First-principles data

formula, symmetry, case, functional, remark, ²⁷Al Fermi contact coupling A_iso [MHz], ²⁷Al anisotropic hyperfine constant b (A∥ = a + 2b) [MHz]
α-Al2O3, R-3c, "Co on the Al site, charge +1, spin 1/2, about C3 symmetry, nucleus: Al with 6 O at 1.83 to 2.01 Å, 2.64 Å from the atom with the most spin", DD-PBE0 on HSE06 geometries, the isotropic part lacks core polarization, 7.58, 1.58
wurtzite AlN, P63mc, "Hf on Al's site next to interstitial H, charge -1, spin 1/2, about C1 symmetry, nucleus: Al with 4 N at 1.88 to 1.95 Å, 3.01 Å from the atom with the most spin", HSE06, the isotropic part lacks core polarization, 1.61, 9.08